Calculations on an antiparallel bilayer of HfS2 in AbC CbA stacking (at -2% biaxial strain, sites lettered from the bottom, anions in capitals) with optB86b-vdW (remark: not checked against measurements; sensitive to the choice of valence shells) yield an energy measured from that of the AbC AcB stacking sequence of 58.90 meV per unit cell and an interlayer separation measured between the facing planes of atoms of 3.470 Å. With HSE06-D3(BJ) on r²SCAN+rVV10 geometries, we obtain for AbC CbA-stacked bilayer SnS₂ with antiparallel layer orientation (at +4% biaxial strain, sites lettered from the bottom, anions in capitals) (remark: not checked against measurements; sensitive to the layer spacing, which this method didn't relax) an energy measured from that of the AbC AcB stacking sequence of 131.53 meV per unit cell. With r²SCAN+rVV10, we obtain for an antiparallel bilayer of PtSe2 with its upper layer shifted 1/6 of the cell's long diagonal from AbC CbA stacking (at +2% biaxial strain, sites lettered from the bottom, anions in capitals, AbC AcB is at 1/3) (remark: not checked against measurements) an energy measured from that of the AbC AcB stacking sequence of 85.88 meV per unit cell, an interlayer separation measured between the facing planes of atoms of 3.456 Å and an electrostatic potential of the top vacuum region relative to the bottom one of 12.5 mV. Calculations on the midpoint configuration between AbC AcB and AbC BaC in antiparallel-stacked bilayer HfSe₂ (at +4% biaxial strain, sites lettered from the bottom, anions in capitals) with rev-vdW-DF2 (remark: not checked against measurements; sensitive to the choice of valence shells) yield an energy measured from that of the AbC AcB stacking sequence of 14.09 meV per unit cell and an interlayer separation measured between the facing planes of atoms of 3.213 Å.